| formula | symmetry | system | functional | remark | result |
|---|---|---|---|---|---|
| Cs1 Nd1 Te2 | R3̄m | electrons in the conduction band | r²SCAN+SOC | - | absolute Seebeck coefficient S(T = 300 K) at doping level N = 1e+18 cm⁻³ -520 uV/K; absolute Seebeck coefficient S(T = 300 K) at doping level N = 1e+19 cm⁻³ -324 uV/K; absolute Seebeck coefficient S(T = 300 K) at doping level N = 1e+20 cm⁻³ -144 uV/K; absolute Seebeck coefficient S(T = 300 K) at doping level N = 1e+21 cm⁻³ -41 uV/K |
| Cu1 In1 S2 | Pna2₁ | electrons in the conduction band | HSE06+SOC | - | absolute Seebeck coefficient S(T = 300 K) at doping level N = 1e+18 cm⁻³ -254 uV/K; absolute Seebeck coefficient S(T = 300 K) at doping level N = 1e+19 cm⁻³ -95 uV/K; absolute Seebeck coefficient S(T = 300 K) at doping level N = 1e+20 cm⁻³ -26 uV/K |
| vacancy-ordered double perovskite Cs₂PtBr₆ | Fm3̄m | electrons in the conduction band | HSE06+SOC | - | absolute Seebeck coefficient S(T = 300 K) at doping level N = 1e+18 cm⁻³ -508 uV/K; absolute Seebeck coefficient S(T = 300 K) at doping level N = 1e+19 cm⁻³ -312 uV/K; absolute Seebeck coefficient S(T = 300 K) at doping level N = 1e+20 cm⁻³ -135 uV/K; absolute Seebeck coefficient S(T = 300 K) at doping level N = 1e+21 cm⁻³ -34 uV/K |
| AuSiAs | C2 | holes | HSE06+SOC | - | absolute Seebeck coefficient S(T = 300 K) at doping level N = 1e+18 cm⁻³ 457 uV/K; absolute Seebeck coefficient S(T = 300 K) at doping level N = 1e+19 cm⁻³ 272 uV/K; absolute Seebeck coefficient S(T = 300 K) at doping level N = 1e+20 cm⁻³ 135 uV/K; absolute Seebeck coefficient S(T = 300 K) at doping level N = 1e+21 cm⁻³ 45 uV/K |
| BaSr(CO3)2 | C2/c | electrons | r²SCAN+SOC | - | absolute Seebeck coefficient S(T = 300 K) at doping level N = 1e+18 cm⁻³ -575 uV/K; absolute Seebeck coefficient S(T = 300 K) at doping level N = 1e+19 cm⁻³ -378 uV/K; absolute Seebeck coefficient S(T = 300 K) at doping level N = 1e+20 cm⁻³ -194 uV/K; absolute Seebeck coefficient S(T = 300 K) at doping level N = 1e+21 cm⁻³ -55 uV/K |
| Ba1 Nb2 O11 P2 | R3̄m | electrons in the conduction band | HSE06+SOC | - | absolute Seebeck coefficient S(T = 300 K) at doping level N = 1e+18 cm⁻³ -526 uV/K; absolute Seebeck coefficient S(T = 300 K) at doping level N = 1e+19 cm⁻³ -329 uV/K; absolute Seebeck coefficient S(T = 300 K) at doping level N = 1e+20 cm⁻³ -147 uV/K; absolute Seebeck coefficient S(T = 300 K) at doping level N = 1e+21 cm⁻³ -132 uV/K |
| B6 Ca1 O18 Sr6 Zr1 | R3̄ | electrons in the conduction band | r²SCAN+SOC | The electrons are so heavy that they may hop rather than move in bands, which the calculation assumes | absolute Seebeck coefficient S(T = 300 K) at doping level N = 1e+18 cm⁻³ -690 uV/K; absolute Seebeck coefficient S(T = 300 K) at doping level N = 1e+19 cm⁻³ -492 uV/K; absolute Seebeck coefficient S(T = 300 K) at doping level N = 1e+20 cm⁻³ -296 uV/K; absolute Seebeck coefficient S(T = 300 K) at doping level N = 1e+21 cm⁻³ -117 uV/K |
| ZrAl3-type Pd₃In | - | electrons in the conduction band | r²SCAN+SOC | The undoped crystal's own electrons and holes change the coefficient by 10 μV/K or more up to 10²¹ per cm³ at 300 K, up to 10²¹ at 600 K and up to 10²¹ at 900 K, and the second set's often at heavier doping and lower temperature too. Those values, of which some even have their sign reversed, hang on the overlap, and on giving electrons and holes the same relaxation time | absolute Seebeck coefficient S(T = 300 K) at doping level N = 1e+18 cm⁻³ 5 uV/K; absolute Seebeck coefficient S(T = 300 K) at doping level N = 1e+19 cm⁻³ 5 uV/K; absolute Seebeck coefficient S(T = 300 K) at doping level N = 1e+20 cm⁻³ 5 uV/K; absolute Seebeck coefficient S(T = 300 K) at doping level N = 1e+21 cm⁻³ -1 uV/K |
| Pt4 Sb4 Ti2 Zr1 | I4̄2m | free holes | r²SCAN+SOC | The undoped crystal's own electrons and holes change the coefficient by 10 μV/K or more up to 10¹⁹ per cm³ at 900 K, and the second set's often at heavier doping and lower temperature too. Those values hang on the gap, and on giving electrons and holes the same relaxation time. HSE06 gives these bands a gap of 1.40 eV | absolute Seebeck coefficient S(T = 300 K) at doping level N = 1e+18 cm⁻³ 583 uV/K; absolute Seebeck coefficient S(T = 300 K) at doping level N = 1e+19 cm⁻³ 387 uV/K; absolute Seebeck coefficient S(T = 300 K) at doping level N = 1e+20 cm⁻³ 209 uV/K; absolute Seebeck coefficient S(T = 300 K) at doping level N = 1e+21 cm⁻³ 88 uV/K |
| Ag1 Se1 Tl1 | Pnma | free holes | r²SCAN+SOC | The undoped crystal's own electrons and holes change the coefficient by 10 μV/K or more up to 10¹⁸ per cm³ at 600 K and up to 10¹⁹ at 900 K, and the second set's often at heavier doping and lower temperature too. Those values, of which some even have their sign reversed, hang on the gap, and on giving electrons and holes the same relaxation time. r2SCAN usually makes a gap too narrow. HSE06 gives these bands a gap of 0.99 eV | absolute Seebeck coefficient S(T = 300 K) at doping level N = 1e+18 cm⁻³ 544 uV/K; absolute Seebeck coefficient S(T = 300 K) at doping level N = 1e+19 cm⁻³ 350 uV/K; absolute Seebeck coefficient S(T = 300 K) at doping level N = 1e+20 cm⁻³ 181 uV/K; absolute Seebeck coefficient S(T = 300 K) at doping level N = 1e+21 cm⁻³ 70 uV/K |
| Ba2YAg5S6 | C2/m | holes | r²SCAN+SOC | - | absolute Seebeck coefficient S(T = 300 K) at doping level N = 1e+18 cm⁻³ 502 uV/K; absolute Seebeck coefficient S(T = 300 K) at doping level N = 1e+19 cm⁻³ 307 uV/K; absolute Seebeck coefficient S(T = 300 K) at doping level N = 1e+20 cm⁻³ 133 uV/K; absolute Seebeck coefficient S(T = 300 K) at doping level N = 1e+21 cm⁻³ 42 uV/K |
| Ca1 Ge1 Hf1 O5 | C2/c | electrons in the conduction band | r²SCAN+SOC | - | absolute Seebeck coefficient S(T = 300 K) at doping level N = 1e+18 cm⁻³ -392 uV/K; absolute Seebeck coefficient S(T = 300 K) at doping level N = 1e+19 cm⁻³ -202 uV/K; absolute Seebeck coefficient S(T = 300 K) at doping level N = 1e+20 cm⁻³ -63 uV/K |
| GaAlSb2 | I-42d | electrons | r²SCAN+SOC | The undoped crystal's own electrons and holes change the coefficient by 10 μV/K or more up to 10¹⁸ per cm³ at 900 K, and the second set's often at heavier doping and lower temperature too. Those values hang on the gap, and on giving electrons and holes the same relaxation time. r2SCAN usually makes a gap too narrow. HSE06 gives these bands a gap of 1.23 eV | absolute Seebeck coefficient S(T = 300 K) at doping level N = 1e+18 cm⁻³ -455 uV/K; absolute Seebeck coefficient S(T = 300 K) at doping level N = 1e+19 cm⁻³ -263 uV/K; absolute Seebeck coefficient S(T = 300 K) at doping level N = 1e+20 cm⁻³ -119 uV/K; absolute Seebeck coefficient S(T = 300 K) at doping level N = 1e+21 cm⁻³ -45 uV/K |
| β-MgCl₂ | P3̄m1 | free holes | HSE06+SOC | - | absolute Seebeck coefficient S(T = 300 K) at doping level N = 1e+18 cm⁻³ 604 uV/K; absolute Seebeck coefficient S(T = 300 K) at doping level N = 1e+19 cm⁻³ 406 uV/K; absolute Seebeck coefficient S(T = 300 K) at doping level N = 1e+20 cm⁻³ 213 uV/K; absolute Seebeck coefficient S(T = 300 K) at doping level N = 1e+21 cm⁻³ 62 uV/K |
| CaZn3O4 | Amm2 | electrons | r²SCAN+SOC | - | absolute Seebeck coefficient S(T = 300 K) at doping level N = 1e+18 cm⁻³ -320 uV/K; absolute Seebeck coefficient S(T = 300 K) at doping level N = 1e+19 cm⁻³ -141 uV/K; absolute Seebeck coefficient S(T = 300 K) at doping level N = 1e+20 cm⁻³ -39 uV/K |
| Li1 Mo1 S2 | P1̄ | electrons in the conduction band | HSE06+SOC | - | absolute Seebeck coefficient S(T = 300 K) at doping level N = 1e+18 cm⁻³ -609 uV/K; absolute Seebeck coefficient S(T = 300 K) at doping level N = 1e+19 cm⁻³ -412 uV/K; absolute Seebeck coefficient S(T = 300 K) at doping level N = 1e+20 cm⁻³ -222 uV/K; absolute Seebeck coefficient S(T = 300 K) at doping level N = 1e+21 cm⁻³ -87 uV/K |